Ag [Fm-3m], +3% biaxial strain in the (111) plane
functional: HSEsol
density of states N(E) averaged over approximately E_F ± 0.2 eV: 0.235 states/eV per atom
⟨v_F⟩: 16.23 10⁵ m/s

HfTaS3Se [P3m1], on the lattice of VHfS3Se
functional: r2SCAN+rVV10
density of states N(E) averaged over approximately E_F ± 0.2 eV: 0.389 states/eV per atom

Nb2CSi [Imm2], on the lattice of W2CSi
functional: HSE06
remark: doubtful: the cells may differ in a second way, such as a distortion that only some of them made, so their differences needn't come from the stated change
density of states N(E) averaged over approximately E_F ± 0.2 eV: 0.292 states/eV per atom
⟨v_F⟩: 4.009 10⁵ m/s

LaSrO4 [Cm], +0.75% biaxial strain in the (100) plane
functional: WC
remark: doubtful: the average over energy may be far from the value at the Fermi level itself, and can even change the other way
density of states N(E) averaged over approximately E_F ± 0.2 eV: 1.134 states/eV per atom